Calculated properties

formula	case	functional	remark	energy relative to the polar orthorhombic Pca2_1 film [meV per formula unit]
P42/nmc tetragonal modification of HfO2	+3% biaxial strain relative to the polar phase's (011) plane, lowest-energy orientation for this phase	DFT (r2SCAN)	the same calculation in r2SCAN+rVV10 missed its lab check; the tetragonal cell is distorted, and is tetragonal only on average	52.8